Calculated properties

AlF3* dissociation to AlF2* + F* at the (111) surface of molybdenum by harmonic transition-state theory on rev-vdW-DF2 (remark: this method missed its lab check on barriers) -> log10(k1/s⁻¹), forward step, T = 200 °C 3.9, log10(k1/s⁻¹), forward step, T = 300 °C 5.5, log10(k1/s⁻¹), forward step, T = 400 °C 6.7, log10 of the backward rate constant in site⁻¹ s⁻¹ at 300 °C and unit coverages 9.8, log10 γ at 300 °C, γ = reaction probability per gas-surface collision 0.0
the reaction SiHCl2* → SiHCl* + Cl* on Si-terminated TaSi2(10-12) by harmonic transition-state theory on optB88-vdW//rev-vdW-DF2 (remark: the same calculation in rev-vdW-DF2 missed its lab check on barriers) -> log10(k1/s⁻¹), forward step, T = 200 °C 9.0, log10(k1/s⁻¹), forward step, T = 300 °C 9.6, log10(k1/s⁻¹), forward step, T = 400 °C 10.0, log10 of the backward rate constant in site⁻¹ s⁻¹ at 300 °C and unit coverages 6.1
RuO3(OH)* + H* -> RuO3* + H2O* on Ru (10-15) by harmonic transition-state theory on rev-vdW-DF2 (remark: this method missed its lab check on barriers; the saddle is only one stage's, and another may be higher; DFT didn't follow the whole path) -> log10 of the forward rate constant in s⁻¹ at 200 °C, per site at unit coverages 1.9, log10 of the forward rate constant in s⁻¹ at 300 °C, per site at unit coverages 3.9, log10 of the forward rate constant in s⁻¹ at 400 °C, per site at unit coverages 5.4, log10 of the backward rate constant in site⁻¹ s⁻¹ at 300 °C and unit coverages 4.9
CH2NH* dissociation to CH2N* + H* at the (111) surface of rhodium by harmonic transition-state theory on RPBE//rev-vdW-DF2 -> log10(k1/s⁻¹), forward step, T = 200 °C 3.3, log10(k1/s⁻¹), forward step, T = 300 °C 5.1, log10(k1/s⁻¹), forward step, T = 400 °C 6.4, log10 of the backward rate constant in site⁻¹ s⁻¹ at 300 °C and unit coverages 2.6, log10 γ at 300 °C, γ = reaction probability per gas-surface collision -6.1
the reaction AlH(CH3)* → Al(CH3)* + H* on Al-terminated θ-CuAl2(001) by harmonic transition-state theory on rev-vdW-DF2 (remark: this method missed its lab check on barriers; the surface itself rearranges) -> log10(k1/s⁻¹), forward step, T = 200 °C 8.5, log10(k1/s⁻¹), forward step, T = 300 °C 9.4, log10(k1/s⁻¹), forward step, T = 400 °C 10.1, log10 of the backward rate constant in site⁻¹ s⁻¹ at 300 °C and unit coverages 11.3
splitting of SiF2CH3* into CH3* and SiF2* on the Mo5Si3(110) surface with silicon as the outermost layer by harmonic transition-state theory on RPBE//rev-vdW-DF2 -> log10(k1/s⁻¹), forward step, T = 200 °C 2.1, log10(k1/s⁻¹), forward step, T = 300 °C 4.0, log10(k1/s⁻¹), forward step, T = 400 °C 5.2, log10 of the backward rate constant in site⁻¹ s⁻¹ at 300 °C and unit coverages 4.3
IrH* + H* → Ir* + H2* on the Si-terminated IrSi(011) surface (lattice parameters b < a < c) by harmonic transition-state theory on RPBE//rev-vdW-DF2 (remark: a stray imaginary mode, so a lower structure may lie near; a lower minimum lies just before the saddle; no saddle was found on the path) -> log10 of the forward rate constant in s⁻¹ at 200 °C, per site at unit coverages 8.1, log10 of the forward rate constant in s⁻¹ at 300 °C, per site at unit coverages 9.6, log10 of the forward rate constant in s⁻¹ at 400 °C, per site at unit coverages 10.7
surface dissociation step HN(CH3)2* + * → CH3NHCH2* + H* on Al/Co-terminated CoAl(110) by harmonic transition-state theory on rev-vdW-DF2 (remark: this method missed its lab check on barriers) -> log10(k1/s⁻¹), forward step, T = 200 °C 7.2, log10(k1/s⁻¹), forward step, T = 300 °C 8.2, log10(k1/s⁻¹), forward step, T = 400 °C 8.9, log10 of the backward rate constant in site⁻¹ s⁻¹ at 300 °C and unit coverages 3.7, log10 γ at 300 °C, γ = reaction probability per gas-surface collision -0.4
splitting of surface-bound SiCl3OC(CH3)(CHC(CH3)(O)) into surface-bound acac and SiCl3 fragments on the CoSi2(111) slab terminated by silicon, acac: acetylacetonate by harmonic transition-state theory on optB88-vdW//rev-vdW-DF2 (remark: the same calculation in rev-vdW-DF2 missed its lab check on barriers; a lower, chelated state may have been missed; DFT didn't follow the whole path) -> log10(k1/s⁻¹), forward step, T = 200 °C -1.7, log10(k1/s⁻¹), forward step, T = 300 °C 0.8, log10(k1/s⁻¹), forward step, T = 400 °C 2.5
the reaction CH2C(CH2)O* → CH2C(CH)O* + H* on Cu(111) by harmonic transition-state theory on RPBE//rev-vdW-DF2 -> log10(k1/s⁻¹), forward step, T = 200 °C -4.6, log10(k1/s⁻¹), forward step, T = 300 °C -1.5, log10(k1/s⁻¹), forward step, T = 400 °C 0.6, log10 of the backward rate constant in site⁻¹ s⁻¹ at 300 °C and unit coverages 7.8
Si2H6* → SiH3SiH2* + H* step on the Si-terminated PtSi(011) slab (axes b < a < c) by harmonic transition-state theory on rev-vdW-DF2 (remark: this method missed its lab check on barriers) -> log10(k1/s⁻¹), forward step, T = 200 °C 9.8, log10(k1/s⁻¹), forward step, T = 300 °C 10.1, log10(k1/s⁻¹), forward step, T = 400 °C 10.4, log10 of the backward rate constant in site⁻¹ s⁻¹ at 300 °C and unit coverages -0.9, log10 γ at 300 °C, γ = reaction probability per gas-surface collision -2.0
splitting of CH2NH* into CH2* + NH* on the mixed nickel/silicon-terminated NiSi(111) surface by harmonic transition-state theory on RPBE//rev-vdW-DF2 -> log10(k1/s⁻¹), forward step, T = 200 °C 2.6, log10(k1/s⁻¹), forward step, T = 300 °C 4.6, log10(k1/s⁻¹), forward step, T = 400 °C 6.0, log10 of the backward rate constant in site⁻¹ s⁻¹ at 300 °C and unit coverages 1.5, log10 γ at 300 °C, γ = reaction probability per gas-surface collision -0.1